compound  symmetry  system  functional  remark  result
Al2In3N3P2  Cm  Pb_In center (site 2 of 3), 1 of 9 replaced  WC  doubtful: it includes the strain energy of another functional's geometry  energy of substitution 1.81 eV
(0 1 0)-oriented intermetallic TaIr5 surface  Cmmm  t_film = 17.4 Å  HSE06 hybrid DFT  -  workfunction 4.96 eV
ordered CoGa0.25Al0.75  Pmmm  Fe_Al center (site 2 of 2), 1 of 12 replaced  DFT-LDA  -  average DOS within approximately ±0.4 eV of the Fermi level 0.553 states/eV per atom; spin polarisation of the electronic states near the Fermi level 3.66 %; total spin moment per cell 5.946 μ_B; maximum site-projected spin moment 2.978 μ_B
(1 0 0)-oriented intermetallic ZrTiSn surface  I4/mmm  t_film = 7.9 Å  DFT (PBEsol)  doubtful  maximum site-projected spin moment 0.903 μ_B